Task: estimate the RPBE on rescaled rev-vdW-DF2 geometries result for substitutional Mo at the Ti site 0.6 Å below the Si/Ti-terminated C54-TiSi₂(131) surface (axes a < b < c) (remark: the same calculation in rev-vdW-DF2 missed its lab check on pure metals).
Answer: substitution energy (Mo taken from solid Mo, Ti returned to solid Ti) 0.05 eV and segregation energy (from the like site 4.6 Å deep, negative if this site is favored) -0.08 eV